Computed values

1. Cu$_{5}$Zn$_{2}$Sc$_{2}$S$_{8}$ (Pm), element: Cu, temperature: 600, vacancies: 0: PET-MAD, by classical dynamics universal-potential MD activation energy Q for copper diffusion in the ideal crystal 0.28 eV